Computed values

formula  space group  case  theory  remark  result
reaction Ru(C2H5)Cp(CO)2* + O* → Ru(cyclo[CCHCHCHCH])(C2H5)(CO)2* + OH* on Ru(10-15)  -  -  harmonic transition-state theory on RPBE//rev-vdW-DF2  -  log10 of the forward reaction rate per site in s⁻¹ at unit coverages and 200 °C -1.6; log10 of the forward reaction rate per site in s⁻¹ at unit coverages and 300 °C 0.9; log10 of the forward reaction rate per site in s⁻¹ at unit coverages and 400 °C 2.6; log10(k_rev/s⁻¹) at 300 °C, per site at unit coverages -6.3
rutile TiO2  P42/mnm, #136  Ag_{Ti} center, μ_tot(q = -1) = 0 μB, μ_tot(q = -2) = 1 μB, q = -2 in a metastable atomic configuration  DD-r2SCAN  the spin is unsure; a lower electronic state was found; depends on the cell's size; such values missed their lab check  relaxation energy in charge state -1, from the equilibrium geometry of charge state -2 0.96 eV; mean number of phonons emitted (Huang–Rhys factor) on relaxing in charge state -1 from the charge -2 geometry 22; energy of the effective phonon mode at charge -1, 1D configuration coordinate for the -1/-2 transition 36 meV; relaxation energy in charge state -2, from the equilibrium geometry of charge state -1 1.07 eV; mean number of phonons emitted (Huang–Rhys factor) on relaxing in charge state -2 from the charge -1 geometry 33; energy of the effective phonon mode at charge -2, 1D configuration coordinate for the -1/-2 transition 27 meV
Hf0.5Zr0.5O2 in the tetragonal P42/nmc structure with Gd replacing 6.25% of the cations, charge-balanced by vacancies on 1.56% of the O sites  -  coherent with the (111) plane of the polar phase at +1% biaxial strain, in its own most stable orientation, one SQS supercell (Hf15Zr15Gd2O63)  r2SCAN+rVV10  not checked against measurements; the tetragonal cell is distorted, and is tetragonal only on average  ⟨ε∞⟩ 4.84
gaseous LaCp2(OSiMe3)  -  -  PBE0-D3(BJ)  -  dipole moment 0.40 D; E_HOMO -6.48 eV; calculated HOMO–LUMO gap 5.13 eV; vibrational zero-point energy 737.1 kJ mol⁻¹; standard molar entropy at 298 K 636 J/(mol K); harmonic wavenumber of the strongest infrared band 957 cm^-1
c-Si  -  Au_{Si}–B_{Si} center, charge 0, spin 1, about C1 symmetry, nucleus: B with 3 Si at 2.05 to 2.06 Å and 1 Au at 2.27 Å, part of the defect and with the most spin  DD-PBE0 on HSE06 geometries  the ground state is unsure  isotropic hyperfine parameter a for ¹¹B 9.15 MHz; A_dip(¹¹B) (A∥ = A_iso + 2A_dip) 7.94 MHz; ¹¹B nuclear quadrupole coupling eQV_zz/h 0.89 MHz; net spin within the atom's Voronoi cell 0.294 electrons
polar dissociation of an isolated SnOCl molecule to SnCl⁺ and O⁻ by electron impact  -  -  CCSD(T)//ωB97X-D3(BJ)  not checked against measurements  reaction threshold energy from thermochemistry at 0 K 9.11 eV
neutral Be atom interacting with a neutral Pt atom in vacuum  -  lowest state found, head-on (180° c.m. scattering), c.m. energies  scalar-relativistic Hartree-Fock  not checked against measurements  turning-point distance for a collision energy of 300 eV 0.589 Å; turning-point distance for a collision energy of 1000 eV 0.394 Å; turning-point distance for a collision energy of 3000 eV 0.2522 Å
4H-SiC  P63mc  Al on Si's site next to interstitial C, 4H polytype, charge 0, spin 1/2, on the quasi-cubic site of Si, about Cs symmetry, nucleus: Al with 5 C at 1.94 to 2.17 Å, part of the defect, 2.17 Å from the atom with the most spin  HSE06  -  ²⁷Al quadrupolar coupling constant 18.4 MHz; η_EFG 0.18; net spin within the atom's Voronoi cell -0.001 electrons; atomic s spin population ρs (PAW sphere) -0.001 electrons; integrated p spin density inside the atomic PAW sphere -0.002 electrons; d-projected spin magnetization within the atom's PAW sphere 0.001 electrons
an O vacancy near the interface of Al2O3 on 4H-SiC(0001)  -  2.2 Å into the amorphous Al2O3 from interface 2, the C face, (000-1), of 4H-SiC against Al2O3, at a site bonded to 3 Al  HISS  one site in one model; a metastable level in HSE06; includes a wider rearrangement of the stack; the same calculation in HSE06 missed its lab check  position of the +1/0 charge transition level relative to the valence-band maximum of 4H-SiC 2.16 eV
am-Ga2O3  -  O atom (bonded to 3 Ga; 3.58 Å from the defect) at an O vacancy (charge +2; the missing O was bonded to 3 Ga; nearest metals Ga at 1.7 Å, Ga at 2.0 Å, Ga at 2.0 Å, Ga at 3.0 Å and Ga at 3.5 Å)  HSE06 on r2SCAN geometries  such values missed their lab check; a learned potential made the glass; includes a lasting rearrangement of the glass  ¹⁷O QCC (C_Q) 4.49 MHz
a-InGaZnO4 obtained at a quenching rate of 270 K ps⁻¹  -  In atom (bonded to 6 O; to 5 O without the defect; 2.63 Å from the defect) at interstitial H (charge +1; as a hydroxyl; nearest metals Zn at 2.4 Å, Zn at 2.5 Å, Zn at 2.6 Å, Ga at 2.6 Å and In at 2.6 Å)  r2SCAN  not checked against measurements; a learned potential made the glass; without the cell's charged background, about 0.2 eV higher per unit of positive charge; with the core hole its sign may differ  initial-state indium 1s core-electron binding energy minus its mean value in the film without defects 0.23 eV; initial-state In 1s core-level binding energy shift relative to the same atom in the defect-free structure -0.02 eV
reaction IrCl(CO)3(g) + HCOOH(g) → Ir(s) + CO2(g) + 3 CO(g) + 1/2 H2(g) + HCl(g)  -  -  rev-vdW-DF2  this method missed its lab check, putting depositions too far uphill  reaction energy (electronic) 1.95 eV; ΔG_rxn (200 °C, each gas at 1 bar) -0.54 eV; ΔG_rxn (300 °C, each gas at 1 bar) -0.99 eV; ΔG_rxn (400 °C, each gas at 1 bar) -1.44 eV
low-cristobalite SiO2 (101) facet carrying trimethylsilyloxy groups at 2.4/nm² and OH at 2.4/nm²  -  Cl atom (bonded to Si of the surface) of reacted Cl2 (split into CH3Cl (with CH3 from the slab, with no bond to the surface) and Cl (on Si)), surface coverage 0.61 nm⁻²  HSE06 ΔSCF on r2SCAN+rVV10 geometries  not checked against measurements; one of several forms of this termination; other products may be lower  ΔEB(Cl 2p3/2) relative to Cl-bound Cl in Cl2 gas -3.52 eV
non-polar Pbcn phase of HfO2 with 12.5% of the cations replaced by Bi and 3.12% of the O sites vacant for charge compensation  -  relaxed lattice parameters and positions (zero stress), one Hf28Bi4O62 SQS, no configurational averaging  r2SCAN  not checked against measurements  relative energy (polar Pca2_1 phase = 0) 2.1 meV per formula unit
gas-phase reaction Al(CH3)2F → Al(CH3)2 + F  -  -  a collision-limit estimate on PBE0-D3(BJ) with Lindemann falloff  not checked against measurements  log₁₀ kub (s⁻¹), upper bound at T = 300 °C and p(N2) = 100 Pa -42.0
amorphous In-Ga-Zn oxide (In:Ga:Zn = 3:1:1)  -  O atom (bonded to 3 In at 2.10 to 2.14 Å) (the higher in coupling of 2 such), defect-free, quenched sample 3  r2SCAN with semicore states  such values missed their lab check; a learned potential made the glass  ¹⁷O QCC (C_Q) 5.08 MHz
isolated slab with 5 metal-atom layers built from bulk ferroelectric Pca21 HfO2 in the (111) orientation  -  polar axis along c, under -3% biaxial strain, 1 OH⁻ adsorbed on the positive surface and 1 H⁺ on the negative surface per 42 Å² cell  r2SCAN+rVV10  not checked against measurements; sensitive to the arrangement of H; the k-mesh can miss a band edge  electron affinity from the bulk CBM at the positive polar surface 1.77 eV; depth of the bulk conduction band minimum below the vacuum level of the negative polar face 1.73 eV
Gd-substituted wurtzite AlN (8.33% cation-site substitution)  -  film orientation (0001), -1% biaxial strain, Al44Gd4N48 simulation cell, one quasi-random structure  r2SCAN+rVV10  this method missed its lab check  εxx^∞ (x ⊥ c) 4.51; ε∞ (E ∥ c) 4.69
gaseous SeHPh  -  name: hydrido(phenyl)selenium  B2GP-PLYP-D3(BJ)//ωB97X-D3(BJ)  not checked against measurements  vertical ionization potential 8.16 eV; adiabatic IP 8.11 eV
gaseous LaH  -  name: lanthanum monohydride  PBE0-D3(BJ)//ωB97X-D3(BJ)  -  relative electronic energy of the triplet (singlet = 0) 0.02 eV
gaseous NbFCl⁺  -  cation of: chlorofluoroniobium  ωB97M-V//ωB97X-D3(BJ)  -  ground-state multiplicity 3
chlorine transfer to the surface (SiCl2* → SiCl* + Cl*) on Si-terminated CoSi2(111) with an initial Si adatom density of 16.1 nm⁻²  -  supercell area of 1.12 nm²  harmonic transition-state theory on RPBE//rev-vdW-DF2  -  log10 of the rate constant of the forward reaction in s⁻¹ at 200 °C 6.4; log10 of the rate constant of the forward reaction in s⁻¹ at 300 °C 7.5; log10 of the rate constant of the forward reaction in s⁻¹ at 400 °C 8.3; log10(k_rev/s⁻¹) at 300 °C, per site at unit coverages 4.9; log10 of the fraction of gas-phase collisions with the surface that lead to reaction at 300 °C -0.5
the gas-phase dissociative ionization e⁻ + Ta(NMe2) → Ta + NMe2⁺ + 2 e⁻  -  -  CCSD(T)//ωB97X-D3(BJ)  not checked against measurements; an atom's spin-orbit lowering may be too small; a ground state's spin is unsure; the ion is taken intact, though it has a lower isomer  reaction threshold energy from thermochemistry at 0 K 12.50 eV
α-Ti  -  monocrystalline with (11-20) top facet, current flow in the plane of that facet and normal to [0001], zero surface specularity  PBEsol + a Boltzmann size-effect model  not checked against measurements; the lattice has imaginary phonons at 295 K in one or more functionals  electrical resistivity at T = 295 K for a square cross-section interconnect line with 5 nm width 74.0 μΩ-cm; electrical resistivity at T = 295 K for a square cross-section interconnect line with 10 nm width 60.8 μΩ-cm; electrical resistivity at T = 295 K for a square cross-section interconnect line with 20 nm width 54.6 μΩ-cm
isolated slab with 6 metal-atom layers built from bulk ferroelectric Pca21 ZrO2 in the (001) orientation  -  polar c axis, 1 HF adsorbed on each surface per 27 Å² cell, surfaces labeled by the as-cut polarization  LDA on r2SCAN+rVV10 geometries  not checked against measurements; the film left that phase as it relaxed, and what it became depends on the search  surface excess energy per unit area relative to the parent crystal and gaseous HF at 0 K, averaged over both sides 0.087 J/m2; formation energy relative to monoclinic P21/c bulk and gas-phase HF at 0 K 64.4 meV per cation
amorphous Al2O3 on an amorphous SiO2 substrate  -  O atom (bonded to 1 Si at 1.66 Å and 2 Al at 1.90 to 1.92 Å; 2.4 Å from the defect's centre; 0.2 Å into the amorphous SiO2 from the interface) at an O vacancy (charge 0; 1.2 Å into the amorphous Al2O3 from the interface) in a stack  PBEsol ΔSCF on HSE06 geometries  atoms' shifts narrowly missed their lab check; one small model of the interface  O 1s core-level shift relative to the same atom in the defect-free structure -0.01 eV; O 1s chemical shift due to initial-state effects, relative to the same atom in the defect-free system 0.21 eV; screening part of the defect-induced O 1s core-level shift (same atom, with vs. without the defect) -0.22 eV
the reaction NbHCp2* → NbCp2* + H* on Si-terminated NbSi2(10-12)  -  -  optB88-vdW//rev-vdW-DF2  the same calculation in rev-vdW-DF2 missed its lab check; the surface itself rearranges; the barrier may be far too high, as the path may not begin at the reactant's lowest pose  transition-state energy relative to the adsorbed reactant 0.92 eV
CH2NH* dissociation to CH2* + NH* on Si-terminated MoSi2(112) (tetragonal phase)  -  -  optB88-vdW//rev-vdW-DF2  the same calculation in rev-vdW-DF2 missed its lab check; the surface itself rearranges  transition-state energy relative to the adsorbed reactant 1.33 eV; transition-state level on the energy profile, with the gas-phase reactant as zero -0.43 eV
Zn-site-doped ZnO (P63mc, [Sb]/([Sb]+[Zn]) = 6.25%, N_Sb = 2.6×10²¹ cm⁻³)  -  periodic array of neutral dopants, at the undoped r2SCAN lattice, site symmetry 1, no spin-orbit coupling  LAK on r2SCAN geometries  not checked against measurements; another form is close in energy, and other methods may prefer it; the Fermi level is uncertain  Fermi energy EF above the conduction-band minimum (CBM) 1.137 eV
the gas-phase reaction BMe2(OEt) → BMe(OEt) + Me  -  -  PBE0-D3(BJ)  not checked against measurements  bond dissociation enthalpy at 298 K 416.2 kJ mol⁻¹; ΔS of reaction at T = 298 K and p = 1 bar 170 J/(mol K)
bare Pnma-NiSi(010) (shortest cell edge along b)  -  O atom (bonded to N, and to Si of the surface) of intact adsorbed Co(CO)3(NO), surface coverage 0.89 nm⁻²  PBEsol ΔSCF on r2SCAN+rVV10 geometries  not checked against measurements; the thin slab distorts; the surface is metastable, as it has a lower form; partly dissociated, with a bond stretched by over 18%; a bond of the surface opens  O 1s core-electron binding energy shift (ΔCEBE) relative to O bound to N in an isolated Co(CO)3(NO) molecule once the adsorbate-free substrate's work function is added -4.42 eV
elementary step cyclo[CH(SiI2)CHCHCHCH]* → C5H5* + SiI2* on C49-TiSi2(021) (Si termination, cell axes a < c < b)  -  -  harmonic transition-state theory on RPBE//rev-vdW-DF2  an adsorbate has partly split  log10(k_rev/s⁻¹) at 300 °C, per site at unit coverages 4.2